Relaxed structures from a DFT study of these cases:
- an In dangling bond (backed by two As and two O) with Si in place of the In near the interface of Al2O3 on In-terminated InAs(001)
- an In dangling bond (backed by two As and two O) near the interface of Al2O3 on In-terminated InAs(001)

They can include metastable forms and reference structures, such as a clean host or a free molecule. Learned potentials proposed many of the starting structures, and made any amorphous part.

A periodic cell (Al62As40HIn47O104Si), relaxed in r2SCAN:
255
Lattice="12.2171 0 0 0 12.2171 0 -0.1269 -0.2775 28.9809" pbc="T T T"
In 3.313 5.451 0.027
In 2.715 0.194 0.314
In 6.311 8.769 0.518
In 11.941 9.016 0.506
In 6.168 3.03 0.636
In 8.929 6.146 0.584
In 9.25 11.818 0.638
As 1.36 4.239 1.442
As 4.414 7.367 1.638
As 1.422 10.623 1.773
As 10.697 1.376 1.896
As 4.38 1.541 1.865
As 7.379 10.644 1.995
As 10.585 7.462 2.109
As 7.508 4.632 2.164
In 2.954 9.016 3.215
In 2.811 3.054 3.345
In 0.033 5.849 3.265
In 5.855 -0.021 3.45
In 9.121 2.974 3.393
In 5.847 6.105 3.513
In 9.004 9.092 3.458
In -0.016 12.115 3.455
As 1.431 7.524 4.811
As 7.492 1.485 4.884
As 10.645 4.491 4.91
As 4.371 10.565 4.883
As 10.556 10.652 4.934
As 1.41 1.499 4.968
As 4.326 4.528 4.959
As 7.427 7.622 4.984
In 5.948 3.012 6.418
In 9.023 6.039 6.381
In 12.09 9.059 6.379
In 2.909 12.137 6.449
In 8.992 -0.036 6.458
In 12.066 2.982 6.514
In 2.871 6.1 6.501
In 5.921 9.151 6.51
As 7.466 4.555 7.94
As 10.491 7.611 7.92
As 1.348 10.628 7.949
As 4.427 1.48 7.956
As 10.475 1.514 8.015
As 1.319 4.583 8.017
As 4.394 7.621 8.037
As 7.439 10.701 8.011
In 12.008 -0.065 9.472
In 2.887 3.031 9.462
In 5.949 6.068 9.516
In 11.955 6.104 9.511
In 8.974 9.139 9.497
In 5.926 0.016 9.572
In 8.948 3.067 9.553
In 2.884 9.185 9.559
As 1.289 1.548 10.95
As 4.409 4.52 11.025
As 7.417 7.643 11.043
As 1.265 7.659 10.992
As 10.471 10.686 11.02
As 7.44 1.554 11.11
As 10.388 4.677 11.104
As 4.39 10.727 11.11
In 2.811 6.095 12.418
In 2.781 0.078 12.538
In 11.962 3.073 12.47
In 8.948 -0.027 12.613
In 5.956 9.181 12.648
In 11.985 9.169 12.569
In 5.896 3.048 12.672
In 8.913 6.259 12.724
As 1.322 4.558 13.973
As 4.19 7.671 13.964
As 1.128 10.908 14.046
As 10.529 1.569 14.057
As 4.365 1.434 14.171
As 7.285 4.72 14.242
As 7.655 10.533 14.19
As 10.433 7.846 14.258
In 8.671 2.805 15.357
In 2.792 9.49 15.394
In 3.049 3.277 15.474
In -0.06 6.138 15.529
Si 9.869 9.966 15.648
In 5.902 11.949 15.6
In 5.516 6.133 15.685
In 11.62 -0.141 15.845
O 7.167 1.449 15.97
O 4.652 10.133 16.124
O 6.741 7.888 16.421
O 3.951 4.864 16.501
O 11.279 9.483 16.457
O 10.901 5.143 16.745
O 1.535 6.7 16.945
Al 5.293 8.755 17.036
O 8.723 9.848 17.071
O 1.187 -0.025 17.211
O 2.358 2.535 17.321
O 4.333 7.304 17.285
O 8.982 2.663 17.418
O 1.932 9.527 17.499
Al 3.131 6.008 17.642
O 9.688 7.635 17.638
Al 8.004 8.168 17.566
Al 7.276 1.342 17.72
O 11.47 1.587 17.682
Al 9.754 5.865 17.761
O 6.057 0.047 17.857
Al 0.964 1.568 17.931
O 8.114 5.264 17.89
Al 10.801 8.984 18.029
Al 1.404 8.003 18.113
O 8.702 0.433 18.38
Al 1.914 11.082 18.353
O 5.846 9.601 18.463
Al 8.827 10.954 18.495
Al 8.229 3.706 18.614
Al 10.016 1.709 18.673
O 6.748 2.723 18.756
O 10.541 10.578 18.815
Al 2.952 3.038 18.926
Al 5.154 11.184 18.883
O 3.479 11.447 18.901
O 2.631 4.769 18.974
O 12.11 8.333 18.998
O 2.533 7.263 19.242
O 7.485 7.689 19.18
O 5.493 5.085 19.458
O 10.071 5.788 19.489
O 1.617 2.03 19.593
Al 6.391 6.464 19.849
O 8.134 10.108 19.822
O 9.252 2.962 19.867
O 0.853 11.451 19.873
Al 5.797 3.494 20.04
O 4.247 2.568 20.061
Al 6.593 9.124 20.119
Al 11.278 11.443 20.168
O 10.662 0.862 20.263
O 5.309 7.809 20.342
O 11.612 3.303 20.402
Al 2.007 5.592 20.439
O 0.303 6.093 20.367
Al 11.206 4.947 20.515
Al 3.604 7.85 20.511
Al 11.715 7.713 20.631
O 5.601 10.722 20.674
Al 9.158 6.506 20.871
O 9.943 8.08 20.904
Al 0.878 2.721 21.048
O 7.518 6.045 21.189
O 3.005 9.357 21.202
Al 10.151 2.314 21.347
Al 1.598 -0.131 21.403
Al 8.97 9.68 21.375
O 6.739 3.551 21.545
O 3.133 6.464 21.49
O 10.653 10.456 21.515
O 3.35 0.021 21.596
O 5.971 1.045 21.615
Al 4.265 1.587 21.615
O 1.751 4.156 21.597
O 10.217 5.458 21.877
O 7.403 8.779 21.872
Al 4.142 10.589 21.851
O 0.346 8.215 22.016
O 0.895 1.321 22.103
O 8.321 11.147 22.248
Al 6.639 11.704 22.204
O 8.815 1.636 22.335
O 0.881 10.871 22.447
Al 1.727 9.288 22.524
Al 7.116 2.137 22.567
Al 7.124 5.116 22.677
O 3.887 2.653 22.905
O 11.072 2.898 22.866
O 5.322 5.13 22.974
Al 4.075 6.373 22.957
O 4.87 7.885 23.134
Al 11.463 10.707 23.095
O 5.399 10.877 23.106
Al 6.582 8.133 23.337
Al 9.019 0.148 23.412
Al 1.548 4.533 23.374
O 10.893 0.162 23.47
O 8.51 4.319 23.479
O 0.176 5.569 23.459
Al -0.089 1.633 23.637
Al 10.505 4.95 23.606
O 3.052 10.342 23.567
O 7.189 0.518 23.75
Al 0.075 7.401 23.829
Al 4.838 3.688 23.895
O 7.288 6.597 23.915
O 1.839 8.186 23.863
O 2.888 5.544 24.037
O 6.399 2.809 24.141
O 11.532 9.338 24.192
O 1.124 3.082 24.266
O 10.508 6.715 24.29
Al 4.305 11.267 24.395
O 6.616 9.053 24.922
O 8.977 11.295 24.913
O 4.523 0.642 25.014
Al 8.377 3.585 25.077
Al 2.707 9.151 25.082
O 0.658 0.856 25.228
Al 6.533 1.242 25.298
O 10.125 4.092 25.289
O 4.541 4.467 25.523
Al 7.527 10.436 25.504
Al 3.471 5.923 25.727
Al 7.361 6.362 25.715
O 0.404 7.505 25.705
O 4.257 10.127 25.747
O 3.6 7.73 25.781
O 8.218 1.968 25.856
Al 1.349 2.415 25.877
Al 12.015 9.25 25.919
Al 10.477 6.884 26.025
O 1.47 10.129 26.014
O 7.302 4.585 26.117
Al 5.248 8.402 26.138
O 6.489 11.705 26.189
O 11.411 10.899 26.431
Al 0.71 11.756 26.425
O 5.854 6.805 26.45
O 8.768 7.077 26.471
Al 9.725 11.159 26.541
Al 4.145 1.346 26.598
O 5.681 2.209 26.659
O 2.806 2.33 26.728
Al 5.709 4.003 26.75
Al 10.946 4.001 26.831
O 10.752 8.413 26.945
O 8.457 9.937 26.899
O 0.226 3.108 27.009
O 11.428 5.684 27.041
O 2.335 5.632 27.055
Al 5.152 10.944 27.089
Al 0.789 6.568 27.175
Al 8.735 1.787 27.585
O 4.087 -0.065 27.728
O 9.484 0.195 27.695
O 5.56 9.359 27.683
Al 9.111 8.553 27.755
O 10.086 2.882 27.891
O 0.977 0.357 27.99
H 9.154 5.027 28.128
O 5.044 4.255 28.368
O 0.957 7.548 28.561
O 7.545 1.668 28.818
In 11.963 2.058 28.821
O 8.001 7.733 28.907
O 10.012 9.735 28.963

A periodic cell (Al62As40HIn47O104Si), relaxed in r2SCAN:
255
Lattice="12.2171 0 0 0 12.2171 0 -0.1269 -0.2775 28.9809" pbc="T T T"
In 3.297 5.428 0.016
In 2.689 0.177 0.311
In 6.291 8.765 0.528
In 11.937 9.001 0.528
In 8.926 6.135 0.581
In 9.26 11.793 0.644
In 6.156 3.012 0.651
As 1.364 4.21 1.443
As 4.411 7.332 1.633
As 1.425 10.598 1.779
As 10.709 1.345 1.897
As 4.37 1.508 1.859
As 7.382 10.623 1.99
As 10.584 7.432 2.111
As 7.518 4.61 2.156
In 2.955 8.977 3.21
In 2.813 3.02 3.347
In 0.03 5.808 3.264
In 9.122 2.933 3.381
In 5.849 12.166 3.445
In 5.851 6.073 3.509
In 8.997 9.057 3.459
In -0.013 12.08 3.462
As 1.441 7.471 4.797
As 7.497 1.441 4.869
As 10.652 4.437 4.902
As 4.34 4.483 4.949
As 4.38 10.517 4.872
As 10.568 10.596 4.928
As 1.422 1.455 4.969
As 7.432 7.577 4.987
In 5.956 2.96 6.41
In 9.031 5.98 6.37
In 12.099 8.99 6.37
In 2.92 12.079 6.441
In 9.001 12.128 6.433
In 12.072 2.928 6.51
In 2.879 6.045 6.491
In 5.913 9.094 6.509
As 4.445 1.414 7.947
As 7.482 4.494 7.931
As 10.522 7.519 7.919
As 1.37 10.55 7.936
As 10.488 1.439 8.001
As 1.337 4.52 8.01
As 4.394 7.559 8.042
As 7.454 10.64 7.99
In 2.9 2.961 9.447
In 8.979 9.05 9.446
In 12.044 12.086 9.435
In 8.972 3.001 9.529
In 5.959 5.998 9.5
In 11.973 6.006 9.531
In 5.94 -0.062 9.554
In 2.882 9.113 9.573
As 1.318 1.452 10.942
As 4.425 4.445 11.014
As 7.477 7.541 11.033
As 1.255 7.588 11.034
As 10.504 10.584 10.972
As 7.443 1.497 11.098
As 10.433 4.537 11.133
As 4.435 10.637 11.119
In 2.835 6.013 12.413
In 9.027 -0.08 12.492
In 2.823 -0.003 12.516
In 12.011 2.935 12.511
In 5.975 9.029 12.606
In 11.928 9.079 12.599
In 5.885 2.969 12.678
In 8.931 6.104 12.715
As 1.352 4.477 13.986
As 4.255 7.548 13.988
As 1.189 10.77 14.024
As 10.537 1.392 14.126
As 4.339 1.374 14.196
As 7.289 4.625 14.249
As 7.625 10.608 14.156
As 10.38 7.727 14.333
In 8.659 2.702 15.329
In 2.842 9.35 15.384
In 3.093 3.261 15.517
Si 9.34 9.653 15.53
In 0.043 6.07 15.555
In 5.57 6.047 15.744
In 5.825 11.942 15.666
In 11.937 -0.12 15.823
O 7.148 1.402 16.007
O 4.664 10.08 16.15
O 10.826 10.07 16.227
O 6.749 7.812 16.468
O 3.994 4.829 16.581
O 11.093 5.181 16.922
O 1.61 6.705 16.953
Al 5.315 8.721 17.074
O 8.479 9.821 17.074
O 1.322 0.042 17.245
O 4.339 7.301 17.337
O 2.375 2.585 17.381
O 9.038 2.677 17.38
O 9.738 7.746 17.542
O 1.797 9.554 17.456
Al 7.984 8.081 17.643
O 11.523 1.567 17.716
Al 3.166 6.001 17.678
Al 7.262 1.337 17.751
O 8.223 5.33 17.801
Al 9.859 5.954 17.771
Al 10.83 9.161 17.823
O 6.055 0.037 17.924
Al 1.006 1.609 18.009
Al 1.406 7.999 18.113
O 8.704 0.445 18.372
Al 1.929 11.072 18.374
Al 8.281 3.76 18.534
O 5.872 9.57 18.499
Al 8.76 10.957 18.486
Al 10.033 1.733 18.655
O 6.797 2.772 18.722
O 10.508 10.629 18.759
O 12.039 8.372 18.85
Al 5.172 11.147 18.933
O 3.496 11.346 18.929
Al 2.982 3.094 18.972
O 2.655 4.821 19.032
O 2.509 7.329 19.286
O 7.525 7.657 19.263
O 5.547 5.092 19.439
O 10.069 5.918 19.512
O 1.656 2.075 19.662
O 9.283 3.031 19.826
O 8.132 10.117 19.841
Al 6.379 6.473 19.93
O 0.837 11.499 19.853
Al 5.849 3.503 20.033
O 4.298 2.586 20.051
Al 11.255 11.488 20.136
Al 6.603 9.128 20.171
O 10.651 0.907 20.254
O 0.285 6.14 20.325
O 11.626 3.349 20.434
O 5.31 7.821 20.376
Al 11.188 4.991 20.501
Al 1.986 5.649 20.476
Al 11.671 7.767 20.535
Al 3.602 7.887 20.541
O 5.61 10.721 20.708
Al 9.139 6.55 20.924
O 9.927 8.12 20.954
Al 0.891 2.785 21.101
O 7.51 6.05 21.243
O 3.012 9.4 21.197
Al 10.147 2.362 21.341
Al 1.585 -0.072 21.398
Al 8.978 9.703 21.392
O 3.138 6.497 21.511
O 10.647 10.508 21.482
O 3.344 0.055 21.574
O 5.98 1.054 21.618
Al 4.279 1.606 21.605
O 6.749 3.555 21.555
O 1.753 4.222 21.638
O 10.193 5.447 21.877
O 0.339 8.283 21.895
O 7.406 8.789 21.895
Al 4.126 10.624 21.88
O 0.876 1.365 22.128
Al 6.64 11.718 22.224
O 8.818 1.647 22.316
O 8.319 11.156 22.263
O 0.873 10.92 22.427
Al 1.692 9.323 22.462
Al 7.123 2.148 22.587
Al 7.112 5.1 22.707
O 3.864 2.664 22.884
O 11.051 2.946 22.896
O 5.31 5.126 22.988
Al 4.075 6.386 22.978
Al 11.456 10.739 23.07
O 5.395 10.907 23.128
O 4.868 7.899 23.153
Al 6.58 8.13 23.349
Al 9.019 0.163 23.42
Al 1.57 4.597 23.427
O 0.181 5.615 23.446
O 10.882 0.185 23.476
O 8.49 4.295 23.505
Al 10.513 4.935 23.603
O 3.042 10.385 23.552
Al 12.111 1.672 23.662
O 7.2 0.539 23.755
Al 0.054 7.434 23.819
O 1.802 8.227 23.794
Al 4.811 3.676 23.902
O 7.272 6.588 23.917
O 6.368 2.799 24.148
O 2.921 5.592 24.089
O 11.511 9.348 24.142
O 1.126 3.132 24.291
O 10.487 6.713 24.276
Al 4.288 11.298 24.406
O 6.6 9.035 24.937
O 8.957 11.288 24.915
O 4.505 0.672 25.013
Al 2.641 9.187 25.043
Al 8.38 3.598 25.116
O 0.62 0.905 25.243
Al 6.522 1.244 25.307
O 10.117 4.117 25.316
O 4.512 4.389 25.537
Al 7.506 10.43 25.507
Al 7.268 6.342 25.703
O 0.425 7.559 25.675
O 4.24 10.154 25.741
Al 3.623 5.986 25.78
O 3.509 7.807 25.779
O 8.21 1.977 25.874
Al 1.346 2.451 25.899
Al 11.975 9.262 25.889
Al 10.395 6.867 26.007
O 1.43 10.175 25.968
O 7.261 4.581 26.136
Al 5.167 8.437 26.088
O 6.465 11.7 26.179
O 5.638 6.733 26.275
O 11.379 10.906 26.411
Al 0.671 11.779 26.416
O 8.676 7.065 26.453
Al 9.696 11.155 26.548
Al 4.131 1.327 26.619
O 5.681 2.164 26.695
O 2.787 2.301 26.77
Al 5.684 3.943 26.759
Al 10.947 4.031 26.858
O 10.68 8.415 26.863
O 8.416 9.947 26.917
O 0.235 3.152 27.036
O 11.436 5.721 27.004
O 2.39 5.681 27.053
Al 0.816 6.603 27.125
Al 5.146 10.928 27.098
Al 8.738 1.787 27.605
O 4.079 -0.088 27.738
O 9.472 0.19 27.703
Al 9.08 8.551 27.747
O 5.547 9.32 27.657
O 10.093 2.881 27.897
O 0.947 0.35 27.992
H 9.198 5.057 28.108
O 5.042 4.241 28.373
O 0.938 7.585 28.516
O 7.55 1.672 28.836
In 11.972 2.064 28.836
O 7.969 7.709 28.886
O 10.009 9.705 28.944

A periodic cell (Al62As40HIn47O104Si, charge +1, net moment 1 μB), relaxed in r2SCAN:
255
Lattice="12.2171 0 0 0 12.2171 0 -0.1269 -0.2775 28.9809" pbc="T T T"
In 3.302 5.465 0.023
In 2.714 0.218 0.322
In 6.302 8.769 0.521
In 11.942 9.035 0.53
In 6.166 3.053 0.638
In 8.929 6.155 0.598
In 9.238 11.836 0.655
As 1.354 4.241 1.442
As 4.407 7.367 1.65
As 1.427 10.637 1.783
As 10.694 1.396 1.895
As 4.387 1.548 1.874
As 7.371 10.643 2.005
As 10.584 7.47 2.124
As 7.503 4.641 2.181
In 2.944 9.012 3.225
In 2.802 3.048 3.349
In 0.024 5.844 3.272
In 9.108 2.971 3.404
In 5.849 -0.026 3.461
In 5.831 6.096 3.53
In 8.988 9.088 3.47
In 12.185 12.117 3.459
As 1.426 7.51 4.824
As 7.486 1.473 4.901
As 10.638 4.482 4.922
As 4.364 10.555 4.895
As 10.547 10.64 4.946
As 1.401 1.49 4.979
As 4.314 4.513 4.978
As 7.417 7.609 5.002
In 5.935 2.991 6.433
In 9.01 6.016 6.392
In 12.067 9.026 6.386
In 8.985 -0.053 6.469
In 12.054 2.968 6.523
In 2.858 6.081 6.519
In 5.899 9.129 6.523
In 2.893 12.116 6.455
As 4.414 1.453 7.974
As 10.464 1.497 8.034
As 7.459 4.528 7.962
As 1.308 4.559 8.041
As 10.491 7.557 7.952
As 1.326 10.599 7.952
As 7.431 10.672 8.022
As 4.381 7.596 8.067
In 12.004 -0.086 9.469
In 2.875 3.004 9.476
In 5.94 6.031 9.534
In 8.951 9.085 9.489
In 5.916 -0.019 9.575
In 8.939 3.043 9.577
In 11.938 6.04 9.563
In 2.838 9.147 9.565
As 1.282 1.508 10.974
As 4.398 4.483 11.048
As 1.235 7.621 11.042
As 10.453 10.646 10.999
As 7.415 1.529 11.133
As 7.43 7.584 11.074
As 4.364 10.688 11.103
As 10.391 4.593 11.191
In 2.787 6.036 12.442
In 2.809 0.066 12.539
In 8.925 -0.093 12.568
In 11.945 2.947 12.558
In 5.866 9.076 12.606
In 11.928 9.152 12.579
In 5.879 3.021 12.708
In 8.906 6.195 12.781
As 1.317 4.479 14.008
As 4.215 7.547 14.013
As 1.178 10.834 14.018
As 7.513 10.542 14.134
As 4.332 1.434 14.229
As 10.504 1.37 14.15
As 7.297 4.652 14.289
As 10.411 7.836 14.316
In 8.704 2.756 15.402
In 2.833 9.4 15.358
In -0.025 6.081 15.539
Si 9.513 9.88 15.496
In 3.041 3.269 15.584
In 5.85 11.965 15.645
In 5.578 6.061 15.793
In 11.921 -0.132 15.883
O 7.186 1.432 16.057
O 4.645 10.108 16.162
O 11.019 10.007 16.325
O 6.764 7.857 16.45
O 3.973 4.842 16.581
O 10.8 5.222 16.682
O 1.542 6.642 16.96
Al 5.306 8.724 17.039
O 8.567 9.956 17.033
O 1.401 0.003 17.212
O 4.359 7.279 17.308
O 2.333 2.576 17.435
O 9.169 2.775 17.424
O 1.806 9.495 17.387
O 9.672 7.791 17.555
Al 7.944 8.29 17.643
O 11.537 1.377 17.651
Al 3.148 5.995 17.718
Al 9.688 5.986 17.703
Al 7.219 1.309 17.798
O 6.023 0.023 17.918
O 8.078 5.299 17.882
Al 10.826 9.132 17.881
Al 1.018 1.525 18.048
Al 1.388 7.967 18.095
Al 1.957 10.998 18.323
O 8.71 0.499 18.399
O 5.985 9.549 18.44
Al 8.805 11.01 18.502
Al 10.102 1.756 18.631
Al 8.292 3.739 18.598
O 6.813 2.745 18.764
O 10.521 10.628 18.784
O 12.061 8.378 18.896
Al 5.198 11.084 18.916
O 3.517 11.183 18.933
Al 2.903 3.038 19.063
O 2.636 4.778 19.057
O 2.562 7.309 19.201
O 7.569 7.664 19.25
O 10.048 5.877 19.418
O 5.504 5.079 19.452
O 1.65 1.909 19.718
Al 6.41 6.449 19.849
O 8.162 10.115 19.828
O 0.87 11.42 19.798
O 9.291 2.982 19.889
O 11.812 3.437 19.902
Al 5.823 3.498 20.045
O 4.284 2.562 20.083
Al 11.311 11.442 20.135
O 10.702 0.874 20.227
Al 6.637 9.094 20.172
O 0.282 6.164 20.322
O 5.326 7.797 20.317
Al 11.203 4.953 20.364
Al 1.933 5.545 20.502
Al 3.614 7.827 20.502
Al 11.699 7.765 20.582
O 5.644 10.665 20.686
Al 9.148 6.538 20.825
O 9.945 8.105 20.934
Al 0.64 2.703 21.108
O 7.521 6.05 21.202
O 3.032 9.328 21.209
Al 1.679 -0.123 21.302
Al 10.053 2.2 21.304
Al 9 9.695 21.389
O 3.431 -0.024 21.543
O 3.099 6.453 21.48
O 10.678 10.485 21.488
O 6.007 1.024 21.605
Al 4.285 1.565 21.62
O 6.759 3.547 21.556
O 1.628 4.146 21.634
O 10.238 5.445 21.793
O 7.42 8.798 21.903
Al 4.171 10.548 21.859
O 0.343 8.253 21.977
O 1.073 1.271 22.124
Al 6.661 11.69 22.228
O 8.358 11.175 22.257
O 8.833 1.679 22.445
O 11.367 2.728 22.379
O 0.92 10.883 22.363
Al 1.742 9.298 22.498
Al 7.097 2.128 22.582
Al 7.104 5.142 22.682
O 3.944 2.619 22.927
O 5.298 5.137 22.952
Al 4.039 6.373 22.952
O 4.858 7.884 23.096
Al 11.517 10.735 23.053
O 5.421 10.857 23.117
Al 1.44 4.56 23.383
Al 6.564 8.149 23.358
Al 9.03 0.143 23.471
O 10.92 0.175 23.468
O 8.542 4.428 23.47
O 0.089 5.633 23.496
Al 0.03 1.554 23.564
Al 10.39 5.195 23.593
O 3.065 10.345 23.563
O 7.184 0.516 23.766
Al 0.061 7.487 23.808
O 1.833 8.202 23.849
Al 4.853 3.701 23.898
O 7.247 6.612 23.945
O 2.833 5.533 24.026
O 6.455 2.859 24.143
O 1.01 3.09 24.25
O 11.576 9.387 24.172
O 10.43 6.877 24.266
Al 4.315 11.274 24.394
O 6.606 9.066 24.944
O 8.984 11.295 24.948
O 4.552 0.648 25.008
Al 8.37 3.606 25.039
Al 2.719 9.16 25.069
O 0.735 0.828 25.193
O 10.161 4.095 25.184
Al 6.543 1.25 25.316
O 4.562 4.522 25.509
Al 7.523 10.444 25.54
Al 3.423 5.92 25.707
Al 7.364 6.391 25.749
O 0.364 7.53 25.691
O 8.235 1.984 25.834
Al 1.338 2.415 25.848
O 3.618 7.723 25.751
O 4.254 10.14 25.753
Al 12.023 9.291 25.918
Al 10.483 6.957 26.02
O 1.484 10.129 26.02
O 7.321 4.606 26.114
Al 5.248 8.412 26.175
O 6.492 11.723 26.215
O 11.428 10.939 26.428
Al 0.743 11.765 26.426
O 5.893 6.844 26.537
O 8.781 7.098 26.493
Al 4.143 1.379 26.574
O 5.682 2.244 26.637
O 2.825 2.398 26.644
Al 9.737 11.157 26.583
Al 5.717 4.04 26.749
Al 10.956 4.01 26.752
O 10.744 8.476 26.938
O 8.444 9.955 26.938
O 0.227 3.114 26.984
O 2.306 5.647 27.045
O 11.404 5.7 26.991
Al 5.136 10.973 27.097
Al 0.764 6.582 27.162
Al 8.739 1.809 27.57
O 4.068 -0.023 27.712
O 9.484 0.216 27.71
O 5.533 9.391 27.709
O 10.086 2.915 27.833
Al 9.111 8.571 27.782
O 0.998 0.397 27.977
H 9.139 5.027 28.149
O 5.034 4.268 28.364
O 0.925 7.559 28.548
O 7.541 1.71 28.796
In 11.947 2.09 28.804
O 8.008 7.751 28.936
O 10.02 9.761 28.974
